Calculated properties

ordered Mg0.5Zn0.5O (P4/mmm), La substitutional on Mg, 1 of 8 replaced by PBEsol (remark: doubtful) -> substitution energy 1.44 eV
monoclinic hafnium oxide (P21/c), Si substitutional on Hf, 1 of 8 replaced by PET-OMat-S (machine-learned potential) -> substitution energy 4.31 eV
Re2S3Se (Pm), Bi substituting for Se, 1 in 4 by PBE+D3(BJ) -> substitution energy 0.61 eV
tantalum tungsten molybdenum phosphide (TaWMoP3) (P3m1), As substitutional on P (next to 3 Ta and 3 W), 1 of 12 replaced by PBE -> substitution energy 1.02 eV